Simulation summary

rutile-structured TiO2 with 1 lanthanum substituted for titanium and 1 interstitially incorporated hydrogen per 16 formula units (lowest arrangement found, stress-free, space group P1, the ideal rutile cell's axes a ≤ b, single domain at 0 K and fixed strain) was studied in PBEsol (remark: the same calculation in r2SCAN+rVV10 missed its lab check; the rutile cell is partly reconstructed; the rutile cell can't hold a distortion that may lower it; the cell is polar, so this may be a frozen ferroelectric's response; undoped rutile TiO2 comes out much too soft), where its lowest principal static permittivity equals 118, its middle principal static permittivity equals 197 and its highest principal static permittivity equals 337.
Within PBEsol, BaTiO3 (perovskite) ((110) film at +2% biaxial strain, space group Cm, pseudocubic axes a ≤ b, single domain at 0 K and fixed strain) (remark: the same calculation in r2SCAN+rVV10 missed its lab check; the cell is polar, so this may be a frozen ferroelectric's response) is found to have a lowest principal static permittivity of 23.9, a middle principal static permittivity of 46.4 and a highest principal static permittivity of 47.4.
Within LDA, Be-doped rock-salt MgO (4 Be replacing Mg in 16 formula units) (one quasi-random cell, (001) film clamped to the lattice of VN, space group P1, pseudocubic axes a ≤ b, single domain at 0 K and fixed strain) (remark: the same calculation in r2SCAN+rVV10 missed its lab check; r2SCAN+rVV10 misses the rise in permittivity seen in real (Be,Mg)O films) is found to have a lowest principal static permittivity of 8.08, a middle principal static permittivity of 9.51 and a highest principal static permittivity of 13.1.
anatase TiO2 with 1 Y for Ti and 1 Ta for Ti in 8 formula units (lowest arrangement found, stress-free, space group P1, the ideal anatase cell's axes a ≤ b, single domain at 0 K and fixed strain) was studied in LDA (remark: the same calculation in r2SCAN+rVV10 missed its lab check; the cell is polar, so this may be a frozen ferroelectric's response), where its lowest principal static permittivity equals 21.7, its middle principal static permittivity equals 49.2 and its highest principal static permittivity equals 155.
Within LDA, TiO2 in the rutile structure ((111) film at -2% biaxial strain, space group C2/m, the ideal rutile cell's axes a ≤ b, single domain at 0 K and fixed strain) (remark: the same calculation in r2SCAN+rVV10 missed its lab check; functionals disagree on whether it's polar; undoped rutile TiO2 comes out much too soft) is found to have a lowest principal static permittivity of 97.4, a middle principal static permittivity of 157 and a highest principal static permittivity of 446.
Within PBEsol, rutile TiO2 with 2 Al for Ti and 1 O vacancy in 8 formula units (lowest arrangement found, (110) film at 0% biaxial strain, space group Cm, the ideal rutile cell's axes a ≤ b, single domain at 0 K and fixed strain) (remark: the same calculation in r2SCAN+rVV10 missed its lab check; undoped rutile TiO2 comes out much too soft) is found to have a lowest principal static permittivity of 28.2, a middle principal static permittivity of 29.4 and a highest principal static permittivity of 78.4.
TiO2:Zn,W (rutile, 1 Zn_Ti + 1 W_Ti in 8 f.u.) (lowest arrangement found, stress-free, space group Cm, the ideal rutile cell's axes a ≤ b, single domain at 0 K and fixed strain) was studied in r2SCAN+rVV10 with PBEsol's Born charges and ε∞ (remark: this method missed its lab check; a very soft mode makes the permittivity uncertain along one axis; functionals give different space groups; the cell is polar, so this may be a frozen ferroelectric's response; undoped rutile TiO2 comes out much too soft), where its lowest principal static permittivity equals 72.2, its middle principal static permittivity equals 89.7 and its highest principal static permittivity equals 331.
Within PBEsol, (N, F) co-doped SrTiO3 perovskite (1 N and 1 F on O sites per 8 f.u.) (lowest arrangement found, stress-free, space group P1, pseudocubic axes a ≤ b ≤ c, single domain at 0 K and fixed strain) (remark: the same calculation in r2SCAN+rVV10 missed its lab check; a very soft mode makes the permittivity uncertain along one axis; functionals disagree on how polar it is; the cell is polar, so this may be a frozen ferroelectric's response; its symmetry isn't settled; omits the quantum motion that keeps real SrTiO3 non-polar) is found to have a lowest principal static permittivity of 80.7, a middle principal static permittivity of 261 and a highest principal static permittivity of 570.
the Ruddlesden-Popper phase Ca2TiO4 ((001) film at 0% biaxial strain, space group Pbca, the ideal Ruddlesden-Popper cell's axes a ≤ b, single domain at 0 K and fixed strain) was studied in PBEsol (remark: the same calculation in r2SCAN+rVV10 missed its lab check), where its lowest principal static permittivity equals 18.6, its middle principal static permittivity equals 78.1 and its highest principal static permittivity equals 93.1.
Within PBEsol, perovskite SrTiO3 with 1 La for Sr and 1 Al for Ti in 8 formula units (one quasi-random cell, stress-free, space group P1, pseudocubic axes a ≤ b ≤ c, single domain at 0 K and fixed strain) (remark: the same calculation in r2SCAN+rVV10 missed its lab check; the cell is polar, so this may be a frozen ferroelectric's response; omits the quantum motion that keeps real SrTiO3 non-polar) is found to have a lowest principal static permittivity of 183, a middle principal static permittivity of 273 and a highest principal static permittivity of 405.
Within r2SCAN+rVV10 with PBEsol's Born charges and ε∞, the Ruddlesden-Popper phase Ba3Ti2O7 ((001) film at +2% biaxial strain, space group Fmm2, the ideal Ruddlesden-Popper cell's axes a ≤ b, single domain at 0 K and fixed strain) (remark: this method missed its lab check) is found to have a lowest principal static permittivity of 23.2, a middle principal static permittivity of 24.1 and a highest principal static permittivity of 37.7.
the 8-formula-unit perovskite SrTiO3 cell containing 1 Al in place of Ti and 1 H on interstitial sites (lowest arrangement found, stress-free, space group P1, pseudocubic axes a ≤ b ≤ c, single domain at 0 K and fixed strain) was studied in PBEsol (remark: the same calculation in r2SCAN+rVV10 missed its lab check; a very soft mode makes the permittivity uncertain along one axis; functionals disagree over twofold along one direction; the cell is polar, so this may be a frozen ferroelectric's response; omits the quantum motion that keeps real SrTiO3 non-polar), where its lowest principal static permittivity equals 105, its middle principal static permittivity equals 131 and its highest principal static permittivity equals 790.
Within LDA, CaHfO3 (perovskite) ((111) film at 0% biaxial strain, space group P21/c, pseudocubic axes a ≤ b ≤ c, single domain at 0 K and fixed strain) (remark: not checked against measurements) is found to have a lowest principal static permittivity of 24.6, a middle principal static permittivity of 26.4 and a highest principal static permittivity of 41.0.
a rutile cell of 16 TiO2 formula units with 2 Ti replaced with Lu and 1 O atom removed (lowest arrangement found, stress-free, space group P1, the ideal rutile cell's axes a ≤ b, single domain at 0 K and fixed strain) was studied in PBEsol (remark: the same calculation in r2SCAN+rVV10 missed its lab check; the rutile cell can't hold a distortion that may lower it; the cell is polar, so this may be a frozen ferroelectric's response; undoped rutile TiO2 comes out much too soft), where its lowest principal static permittivity equals 33.9, its middle principal static permittivity equals 94.3 and its highest principal static permittivity equals 203.
rutile-structured TiO2 with 1 aluminum substituted for titanium and 1 interstitially incorporated hydrogen per 8 formula units (lowest arrangement found, (001) film at -2% biaxial strain, space group P1, the ideal rutile cell's axes a ≤ b, single domain at 0 K and fixed strain) was studied in r2SCAN+rVV10 with PBEsol's Born charges and ε∞ (remark: this method missed its lab check; undoped rutile TiO2 comes out much too soft), where its lowest principal static permittivity equals 61.0, its middle principal static permittivity equals 104 and its highest principal static permittivity equals 129.
SrTiO3 (perovskite) ((001) film at +0.5% biaxial strain, space group Ima2, pseudocubic axes a ≤ b, single domain at 0 K and fixed strain) was studied in r2SCAN+rVV10 with PBEsol's Born charges and ε∞ (remark: this method missed its lab check; a very soft mode makes the permittivity uncertain normal to the film; the cell is polar, so this may be a frozen ferroelectric's response; its symmetry isn't settled; omits the quantum motion that keeps real SrTiO3 non-polar), where its lowest principal static permittivity equals 129, its middle principal static permittivity equals 426 and its highest principal static permittivity equals 468.